DFT results

Al3Ga3N5P [Pmm2], -1.5% uniaxial strain parallel to [010] by PET-OMat-S (machine-learned potential) => E_strained − E_unstrained 1.900 meV/atom, uniaxial stress (+ tensile, − compressive) -3.254 GPa
W2NiCoP4 [P-3m1], +1.5% shear, axes [0001] and [1-100] by PBEsol => computed VBM–CBM gap 0.00 eV
LiBaSi [P63/mmc] by PBEsol => minimum optical phonon frequency ω_min at the Γ point (imaginary modes negative) 65.55 cm^-1
Ta5Sc [Cm], P = 1 GPa by optB88-vdW => mean atomic volume 18.8 Å3/atom
Al5AgW2Nb [C2], biaxially strained by +1% in the (100) plane, cell otherwise fixed by WC => average DOS within approximately ±0.2 eV of the Fermi level 0.542 states/eV per atom
C4H6O2S2 [P-1] by HSE06+D3(BJ) => computed Eg (direct) 3.833 eV
Nb2WVS8 [Cmmm] by r2SCAN => average DOS within approximately ±0.4 eV of the Fermi level 0.552 states/eV per atom, near-EF spin polarization 6.53 %, largest on-site spin moment 1.738 μ_B
C17H15NO4 [P1], P = 1.5 GPa by HSE06+D3 => computed Eg (direct) 3.496 eV
MgMoNbC [P-3m1] by r2SCAN => mass density 6.149 g/cc, average nearest-neighbor distance ⟨dNN⟩ 2.353 Å, a-axis lattice constant 3.105 Å, lattice constant c 14.57 Å, ⟨dNN⟩ (Mg site, 12-fold coordination) 3.079 Å
PtCoLaSi2 [P4/nmm] by r2SCAN+rVV10 => mean atomic volume 17.1 Å3/atom
Ac2O3 [P-3m1], -3% biaxial strain in the (0001) plane, other dimensions held by r2SCAN => electron effective mass m* 0.91 mₑ
AuGe4P2 [C2/m] by PBEsol => mean atomic volume 19.4 Å3/atom
ZrHf3C2 [C2/m] by r2SCAN => enthalpy of formation -0.79 eV atom⁻¹
Zn3HgSTe3 [R3m], (0001) in-plane biaxial strain of -0.75% by r2SCAN => a-axis lattice constant 4.245 Å, lattice constant c 42.40 Å, mass density 6.111 g/cc, average nearest-neighbor distance ⟨dNN⟩ 2.555 Å, shortest Zn–neighbor distance in the first coordination shell 2.323 Å, longest Zn–X distance (X = first-shell neighbor) 2.631 Å
Si2H8NO2P [P21/c] by HSE06+D3 => mean atomic volume 11.9 Å3/atom
Al8Cu4Rh3Co [Imm2] by MS-B86bl => computed VBM–CBM gap 0.00 eV
Ni2Pt5Co2Mn [P2/m] by HSE06 (remark: doubtful: the cell isn't fully relaxed) => average DOS within approximately ±0.2 eV of the Fermi level 0.308 states/eV per atom, near-EF spin polarization -38.53 %, largest on-site spin moment 4.356 μ_B
InAuO2 [R-3m] by r2SCAN => minimum optical phonon frequency ω_min at the Γ point (imaginary modes negative) 96.54 cm^-1
TiAu2F6 [P-31m] by PBEsol (remark: doubtful) => mean atomic volume 13.8 Å3/atom
Pt2TeSe6 [P-31m] by optB88-vdW (remark: doubtful: it relaxed to a cell whose proportions differ from the given one's by over 8%) => c44 15.08 GPa, νH 0.281, isotropic aggregate VP 2.699 km/s, polycrystalline transverse sound velocity 1.491 km/s, Debye temperature from elastic constants 171.2 K
MgSiB4 [P6/mmm] by mBEEF => average DOS within approximately ±0.2 eV of the Fermi level 0.155 states/eV per atom
PtPdB [P2/m] by r2SCAN => shortest B–neighbor distance in the first coordination shell 2.108 Å, longest B–X distance (X = first-shell neighbor) 2.192 Å
Ir5Fe3 [P2/m] by MACE-MPA-0 (machine-learned potential) => bulk modulus B0 248 GPa
Pb3Ge7 [I-4m2] by PBEsol => enthalpy of formation 0.18 eV atom⁻¹